compound; functional; remark; result
NbPd3 (001)/tungsten diselenide (0001); r2SCAN+rVV10; this method failed a lab check: work of separation; work of separation 1.24 J/m²
Ga2AsP (001) [zincblende (100)]/tungsten diselenide (0001); r2SCAN+rVV10; -; "work of separation 0.318 J/m²; shortest distance across 3.06 Å; interface dipole 0.276 eV"
Fm-3m Cu(111) on I41/a BaAu2O4(110); r2SCAN+rVV10; this method failed a lab check: work of separation; work of separation 2.02 J/m²
chromium (110)/zirconium carbide (001) interface; r2SCAN+rVV10; -; "work of separation 2.96 J/m²; work of adhesion (at most twice the metal's surface energy) 2.96 J/m²; contact angle 93.2 degrees; spacing 1.65 Å"
RbHoSe2 (11-20)/NaInSe2 (10-11); r2SCAN+rVV10; -; "work of separation 0.678 J/m²; shortest distance across 2.72 Å; interface dipole 0.218 eV"
yttrium fluoride (101)/potassium lutetium sulfide (0001); r2SCAN+rVV10; -; "work of separation 0.317 J/m²; shortest distance across 2.62 Å; interface dipole 1.30 eV"
P-6m2 GaSe(0001) on Pm-3m SrTiO3(100); r2SCAN+rVV10; -; "work of separation 0.330 J/m²; shortest distance across 3.16 Å; interface dipole -0.135 eV"
indium (101)/Cu2SnTe3 (010); r2SCAN+rVV10; -; "work of separation 0.592 J/m²; shortest distance across 2.66 Å; contact potential -0.552 eV"
aluminum (111)/thallium indium disulfide (0001); r2SCAN+rVV10; this method failed a lab check: work of separation; work of separation 0.348 J/m²
HfSiS (001)/indium phosphide (110); r2SCAN+rVV10; this method failed a lab check: work of separation; work of separation 0.297 J/m²
copper (100)/AgCu2PS4 (010); r2SCAN+rVV10; this method failed a lab check: work of separation; work of separation 1.25 J/m²
Co2FeSi (110)/Pd3Sn (110); r2SCAN+rVV10; -; "work of separation 3.70 J/m²; shortest distance across 2.41 Å; contact potential 0.574 eV"
Fm-3m LaSe(100) on Fm-3m MgO(100); r2SCAN+rVV10; this method failed a lab check: work of separation; work of separation 0.603 J/m²
gallium phosphide (110)/Cu2SiSe3 (010); r2SCAN+rVV10; -; "work of separation 1.64 J/m²; shortest distance across 2.20 Å; interface dipole -0.302 eV"
Cmcm ZrSi2(010) on P21/c NdSe2(100); r2SCAN+rVV10; this method failed a lab check: work of separation; work of separation 1.50 J/m²
I41/amd YSi2(001) on P63/mmc Hf2S(0001); r2SCAN+rVV10; -; "work of separation 3.66 J/m²; shortest distance across 2.61 Å; contact potential 0.115 eV"
potassium phosphide (0001)/tungsten diselenide (0001); r2SCAN+rVV10; -; "work of separation 0.362 J/m²; shortest distance across 3.37 Å; interface dipole -1.84 eV"
P42/mnm MnF2(100) on P4/nmm BaHBr(001); r2SCAN+rVV10; -; "work of separation 0.263 J/m²; shortest distance across 2.85 Å; interface dipole 0.438 eV"
P63/mmc BN(0001) on C2/m Sc2Si2O7(110); r2SCAN+rVV10; -; "work of separation 0.313 J/m²; shortest distance across 3.00 Å; interface dipole -0.188 eV"
titanium disilicide (010) (Cmcm)/Zr5Te4 (110); r2SCAN+rVV10; -; "work of separation 1.63 J/m²; shortest distance across 2.65 Å; contact potential 0.526 eV"
molybdenum (110)/calcium molybdate (001) interface; r2SCAN+rVV10; this method failed a lab check: a work of adhesion's change between two substrates; "work of separation 1.60 J/m²; work of adhesion (at most twice the metal's surface energy) 1.60 J/m²; contact angle 122 degrees"
zirconium silicon selenide (001)/ruthenium (10-11); r2SCAN+rVV10; -; "work of separation 2.06 J/m²; shortest distance across 2.48 Å; contact potential -0.108 eV"
Ba4Ta2O9 (10-10)/barium stannate (110); r2SCAN+rVV10; -; "work of separation 0.738 J/m²; shortest distance across 2.56 Å; interface dipole -1.05 eV"
ZnPdF6 (01-12)/hafnium triselenide (001); r2SCAN+rVV10; -; "work of separation 0.305 J/m²; shortest distance across 2.59 Å; interface dipole 2.07 eV"